Simulation summary

gas-phase formation of Ir(SiH3)(CO)4 and H2 from IrH(CO)4 and SiH4 by silylation | ωB97X-D3(BJ) | molar activation entropy from infinitely separated reactants along the singlet reaction path at 1 bar and 298 K -141.4 J/(mol K) | vibrational zero-point component of Δ‡H on the singlet PES referenced to the separated reactants -4.6 kJ mol⁻¹
amorphous gallium-zinc oxide (1:2 Ga:Zn), Ga atom (bonded to 4 O; 3.74 Å from the defect) at interstitial H (charge -1; as a hydroxyl; nearest metals Zn at 2.4 Å, Ga at 2.4 Å, Zn at 2.4 Å, Zn at 2.7 Å and Zn at 2.7 Å) | r²SCAN (remark: not checked against measurements; a learned potential made the glass; metals trap two of the electrons, and in HSE06 such forms are almost never as stable as charge +1; without the cell's charged background, about 0.2 eV higher per unit of positive charge; with the core hole its sign may differ) | initial-state ΔBE(Ga 1s) vs. the Ga mean in the defect-free film -0.32 eV | initial-state ΔBE(Ga 1s) vs. the same atom without the defect -0.20 eV
Ge-doped tetragonal Hf0.25Zr0.75O2 (P42/nmc) with 3.12% of the cation sites substituted, stress-free, one quasi-random Zr24Hf7GeO64 cell | LDA (remark: not checked against measurements) | theoretical E_g (counting any defect levels) 4.1 eV
Si(NHSiH3)2(OH)-NHSiH3 + NH4⁺/HF2⁻ reaction in water (Si–N cleavage, silicon nitride cluster model), 3 further explicit waters, etchant at 1 mol/L, its parts already together, associative path | ωB97M-V/SMD//B3LYP-D4 (remark: this method missed its lab check) | G(reactant complex) − G(separated reactants) at 25 °C 38.1 kJ mol⁻¹ | ΔG of TS1 for Si-F bond formation at 25 °C with respect to the separate reactants 57.2 kJ mol⁻¹ | relative Gibbs energy of the intermediate adduct (25 °C, separated reactants taken as zero) -0.4 kJ mol⁻¹ | ΔG(isolated reactants → transition state 2) for cleavage of the Si–N bond at 25 °C 7.9 kJ mol⁻¹ | Gibbs free energy of the product complex relative to the separated reactants at 25 °C -33.8 kJ mol⁻¹
bare Ru(0001) slab, reaction RuO4 → RuO4* (between the inhibitors) at a full inhibitor layer of hexafluoroacetylacetone (enol) (bound by Hhfac → C5HO2F6* + ½ H2; 2.5 per nm²), 1.57 nm² cell, gas at 10 Pa | transition-state theory on optB88-vdW//r²SCAN+rVV10 (remark: not checked against measurements; from a constrained structure, not a true saddle; the top may be a constrained point on the way into the layer; with estimated vibrations) | decadic logarithm of the rate coefficient in s⁻¹ for reaction out of the adsorbed state at 250 °C 6.5
HfO2 on InP(001) (In-term.), Hf atom (bonded to 6 O at 2.01 to 2.25 Å; 1.8 Å into the amorphous HfO2 from the interface) in a stack | HSE (remark: one small model of the interface) | ground-state IAO charge of Hf 1.57 e
CH3C(CH)CH2(ads) → CH3C(CH)CH(ads) + H(ads) on ε-TaN(10-11) (N termination) | rev-vdW-DF2 (remark: this method missed its lab check) | E_TS − E_IS, with the adsorbed reactant as initial state 0.57 eV
a shorted capacitor of tetragonal (P4mm) KNbO3 (001) between Ru-ended RuAl(001) electrodes, 17 cation planes thick, ending in NbO2, CsCl-type RuAl strained to fit the film, abrupt single-domain model | r²SCAN+rVV10 (remark: not checked against measurements; the electrode is strained by up to 5.8%; carriers spilled into the film in r2SCAN+rVV10, so barriers and fields reflect a pinned band edge, not the interface) | normal component of the zero-field polarisation for the structure at the film's mid-thickness 27.2 μC cm⁻²
amorphous InGaZnO4 of low density (4.75 g/cm³), O atom (bonded to 1 In, 1 Ga and 1 Zn; to 1 In, 1 Ga and 2 Zn without the defect; 2.38 Å from the defect) at an O vacancy (charge +2; the missing O was bonded to 2 In and 1 Zn; nearest metals In at 2.5 Å, Zn at 2.6 Å, In at 2.7 Å, Ga at 3.3 Å and Ga at 3.6 Å) | r²SCAN (remark: not checked against measurements; a learned potential made the glass; the structure isn't a minimum in HSE06; includes a lasting rearrangement of the glass; without the cell's charged background, about 0.2 eV higher per unit of positive charge; with the core hole its sign may differ) | initial-state ΔBE(O 1s) vs. the O mean in the defect-free film 0.30 eV | initial-state ΔBE(O 1s) vs. the same atom without the defect 0.43 eV
SiH3OH on tetragonal WSi2(112) with Si termination | rev-vdW-DF2 (remark: this method missed its lab check) | energy of adsorption (negative = exothermic) -0.60 eV | energy of formation from H2O(g), SiH4(g) and H2(g) -1.24 eV
the aqueous conversion of [ZnCl(OH)(H2O)2] (distorted tetrahedral, singlet) to [ZnCl(OH)(H2O)3] (trigonal bipyramidal, singlet), balanced by liquid water | PBE0-D3(BJ)/SMD//B3LYP-D4 with no outer waters (remark: not checked against measurements) | standard ΔG at 25 °C 15.4 kJ mol⁻¹
gas-phase reaction Mo(OtBu)5 → Mo(OH)(OtBu)4 + Me2C=CH2 | r²SCAN-D4//PBE0-D3(BJ) (remark: not checked against measurements) | ΔH_298K for the reaction 52.8 kJ mol⁻¹
amorphous Al2O3 film surface with an areal OH density of 7.2/nm², reaction O-H* + MoCl5 → O-MoCl4* + HCl at a full inhibitor layer of aniline (bound by aniline + OH* → C6H6N* + H2O; 4.5 per nm²), less one molecule per cell,, 1.11 nm² cell, gas at 10 Pa | transition-state theory on r²SCAN+rVV10 (remark: not checked against measurements; a surface atom is drawn up, over an unknown barrier; an unconfirmed saddle; one patch of a glass that a learned potential made; the slab has a lower form; with estimated vibrations) | log10 of the net turnover frequency in s⁻¹ at 250 °C, neglecting competing reactions -14.3 | log10 of the net turnover frequency in s⁻¹ at 400 °C, neglecting competing reactions -11.6 | log10 of the net turnover frequency in s⁻¹ at 550 °C, neglecting competing reactions -9.9
amorphous indium gallium zinc oxide with an atomic ratio of In:Ga:Zn = 3:2:1, In atom (with a share of the trapped electrons; neighbours O at 2.08, 2.20 and 2.32 Å; nearest metal In at 3.14 Å; 1.65 Å from the defect) at an O vacancy (charge 0; the missing O was bonded to 2 In and 1 Ga; nearest metals In at 1.7 Å, In at 1.8 Å, Ga at 2.4 Å, In at 3.0 Å and Ga at 3.4 Å) | r²SCAN (remark: such values missed their lab check, which had only other elements; a learned potential made the glass) | indium-115 quadrupolar coupling C_Q -334 MHz | asymmetry parameter η of the electric field gradient tensor 0.89
rock salt AlN with Cr on 41.7% of the cation sites, stress-free, one quasi-random Al28Cr20N48 cell | LDA (remark: not checked against measurements; an electronic state is unsure) | lattice parameter a 4.025 angstrom
dissociation of adsorbed SiCl3I into SiCl2I* and Cl* on Si-terminated C54 TiSi2(111) | RPBE//rev-vdW-DF2 (remark: not checked against measurements) | reaction energy at infinite separation of the adsorbed species -0.44 eV
single Cd atom on a freestanding h-BN sheet, one layer thick, with a divacancy, where it lands, in a periodic sheet of 70 atoms | HSE06+rVV10 on r²SCAN+rVV10 geometries | HOMO level, with the atom-side vacuum level as zero -6.32 eV | LUMO energy relative to the vacuum level on the atom's side -2.18 eV
amorphous-like RuO2 layer on Ru(0001) with 3.8 surface OH per nm² (modelling Ru's native oxide), reaction TiCl4 → TiCl3* + Cl*, 1.57 nm² cell | optB88-vdW//r²SCAN+rVV10 (remark: r2SCAN+rVV10 missed its lab check on barriers; a lower path may exist; a structure isn't fully relaxed; its electronic state is in doubt; one patch of a glass that a learned potential made; the reference surface relaxed to a lower form) | activation energy from the adsorbed state 0.88 eV | energy of the transition state with respect to the separated reactants -1.28 eV
TiBr4 adsorbed on β-Si3N4(0001) with 6.0 NH2 and 6.0 NH per nm², coverage 0.67 per nm², intact | ωB97M-V//r²SCAN+rVV10 (remark: not checked against measurements) | adsorption energy, defined as E(adsorbate/surface) − E(surface) − E(free adsorbate) -0.93 eV
AlN, iron at an interstitial site (Fe_i) | HSE (remark: a lower state may be missing; this method missed its lab check on levels) | zero-phonon line for hole capture in charge state 0 4.05 eV | reorganisation energy λ for hole capture by a centre of charge 0 0.89 eV | average phonon energy for hole capture in charge state 0 73 meV | lower-bound Huang-Rhys factor for capture of a hole by the defect with charge 0 12.3 | crossing-point barrier for nonradiative multiphonon hole capture by the center in charge state 0 2.79 eV | PL band maximum ħω_max for radiative capture of a VBM hole in charge state 0 3.16 eV
Ce-doped polar orthorhombic ZrO2 (Pca2₁) with Ce on 12.5% of cation sites, stress-free, one quasi-random Zr28Ce4O64 cell | r²SCAN+rVV10 | lattice parameter a 5.307 angstrom | cell length b 5.112 angstrom | c-axis length 5.141 angstrom
gaseous IrCl(PF3)2, name: chlorobis(trifluorophosphine)iridium | ωB97X-D3(BJ) | Ir-Cl internuclear distance 2.231 angstrom | distance between the central Ir atom and a coordinating P atom 2.100 angstrom | ∠Cl–Ir–P 137 deg | ∠P–Ir–P 86 deg
hydroxylated m-ZrO2(-111) with 4.5 bridging OH/nm², HfCl4 adsorbed on a full inhibitor layer of butanal (bound by butanal + H* → C4H9O*; 3.0 per nm²), 1.33 nm² cell | HSE06-D3(BJ)//r²SCAN+rVV10 (remark: not checked against measurements) | non-dissociative adsorption energy (negative if bound) -1.74 eV
aqueous [AlF6]³⁻ ion, octahedral, singlet | B3LYP-D4/C-PCM with no outer waters | largest harmonic wavenumber 512 cm⁻¹